Formula & Space group & System & Functional & Remark & Result \\
\hline
zincblende SiC & - & (B$_{\mathrm{C}}$–Al$_{\mathrm{Si}}$) defect complex, 3C phase, net charge -1, total spin 1/2, approximate point group C3v & PBEsol on HSE06 geometries & - & net spin on all the Al atoms 0.13 electrons; net spin on all the B atoms 0.41 electrons; net spin on all the C atoms 0.35 electrons; net spin on all the Si atoms 0.10 electrons \\
sapphire (Al$_{2}$O$_{3}$) & - & (Si$_{\mathrm{Al}}$–Ca$_{\mathrm{Al}}$) defect complex, q = +2, S = 1, approximate C1 symmetry & PBEsol on HSE06 geometries & - & net spin on all the Al atoms -0.01 electrons; net spin on all the Ca atoms 0.03 electrons; net spin on all the O atoms 1.98 electrons; net spin on all the Si atoms 0.00 electrons \\
AlN & - & (Zr$_{\mathrm{Al}}$–Ca$_{\mathrm{Al}}$) defect complex, -1 charge state, S = 1/2, symmetry close to Cs & r2SCAN on HSE06 geometries & - & net spin on all the Al atoms 0.18 electrons; net spin on all the Ca atoms 0.03 electrons; net spin on all the N atoms 0.27 electrons; net spin on all the Zr atoms 0.51 electrons \\
h-BN & - & (N$_{\mathrm{B}}$–Al$_{\mathrm{B}}$) defect complex, q=+1, S=1/2, approx. C1, expt. lattice & PBEsol on HSE06 geometries & - & net spin on all the Al atoms 0.02 electrons; net spin on all the B atoms 0.13 electrons; net spin on all the N atoms 0.85 electrons \\
tetragonal GeO$_{2}$ & - & (Ga$_{\mathrm{Ge}}$–Al$_{\mathrm{Ge}}$) defect complex, q = 0, S = 1, approx. Cs point group & hybrid DFT (HSE06) & - & net spin on all the Al atoms -0.01 electrons; net spin on all the Ga atoms -0.01 electrons; net spin on all the Ge atoms -0.03 electrons; net spin on all the O atoms 2.05 electrons \\
α-quartz SiO2 & P3221 & Al on Si's site next to S on O's site, charge 0, spin 1/2, about C1 symmetry & PBEsol on HSE06 geometries & - & net spin on all the Al atoms -0.01 electrons; net spin on all the O atoms 0.25 electrons; net spin on all the S atoms 0.74 electrons; net spin on all the Si atoms 0.01 electrons \\
baddeleyite (ZrO$_{2}$) & - & (F$_{\mathrm{O}}$–Al$_{\mathrm{Zr}}$) defect complex, net charge +1, electron spin 1/2, host O site with 3 bonds to Zr averaging 2.09 Å, symmetry close to C1 & DD-PBE0 on HSE06 geometries & a lower, rearranged state exists & net spin on all the Al atoms 0.00 electrons; net spin on all the F atoms 0.00 electrons; net spin on all the O atoms 1.03 electrons; net spin on all the Zr atoms -0.03 electrons \\
Ge & - & (S$_{\mathrm{Ge}}$–Al$_{\mathrm{Ge}}$) defect complex, expt. lattice, charge state 0, total spin 1/2, point group ≈ C3v & hybrid DFT (HSE06) & the cell is far too small for this state; sensitive to the k-mesh & net spin on all the Al atoms 0.01 electrons; net spin on all the Ge atoms 0.93 electrons; net spin on all the S atoms 0.06 electrons \\
zircon-type HfSiO$_{4}$ & - & (Al$_{\mathrm{Si}}$–Al$_{\mathrm{Si}}$) defect complex, -1 charge state, S = 1/2, symmetry close to Cs & PBEsol on HSE06 geometries & this charge is never the stable one & net spin on all the Al atoms -0.01 electrons; net spin on all the Hf atoms -0.03 electrons; net spin on all the O atoms 1.04 electrons; net spin on all the Si atoms 0.00 electrons \\
rutile TiO2 & P42/mnm & Al on Ti's site next to interstitial H, charge -1, spin 1/2, about C1 symmetry & PBEsol on HSE06 geometries & - & net spin on all the Al atoms 0.00 electrons; net spin on all the H atoms 0.00 electrons; net spin on all the O atoms 0.03 electrons; net spin on all the Ti atoms 0.97 electrons \\
HfZrO$_{4}$ & No. 7 & (Ta$_{\mathrm{Hf}}$–Al$_{\mathrm{Hf}}$) defect complex, polar orthorhombic, layer-by-layer Hf/Zr ordering on (001), defect charge -1, total spin 1/2, defect point group ≈ C1 & hybrid DFT (HSE06) & - & net spin on all the Al atoms 0.00 electrons; net spin on all the Hf atoms 0.01 electrons; net spin on all the O atoms 0.22 electrons; net spin on all the Ta atoms 0.69 electrons; net spin on all the Zr atoms 0.07 electrons \\
beta-Si$_{3}$N$_{4}$ & - & (B$_{\mathrm{Si}}$–Al$_{\mathrm{Si}}$) defect complex, -1 charge state, S = 1/2, symmetry close to Cs & DD-PBE0 on HSE06 geometries & - & net spin on all the Al atoms 0.00 electrons; net spin on all the B atoms -0.01 electrons; net spin on all the N atoms 1.00 electrons; net spin on all the Si atoms 0.01 electrons \\
Si2N2O & Cmc21 & Al on Si's site next to F on O's site, charge -1, spin 1/2, about C1 symmetry & hybrid DFT (HSE06) & this charge is never the stable one & net spin on all the Al atoms 0.12 electrons; net spin on all the F atoms 0.15 electrons; net spin on all the N atoms 0.21 electrons; net spin on all the O atoms 0.03 electrons; net spin on all the Si atoms 0.48 electrons \\
monoclinic HfO2 & P21/c & Al on Hf's site next to Y on Hf's site, charge -1, spin 1/2, about C1 symmetry & hybrid DFT (HSE06) & this charge is never the stable one & net spin on all the Al atoms -0.01 electrons; net spin on all the Hf atoms -0.02 electrons; net spin on all the O atoms 1.02 electrons; net spin on all the Y atoms 0.01 electrons \\